| formula | symmetry | system | functional | D(E) averaged from about 0.2 eV below to about 0.2 eV above EF [states/eV per atom] |
|---|---|---|---|---|
| MoZr2N3 | P-3m1 | on the lattice of HfZr2N3 | r²SCAN | 0.497 |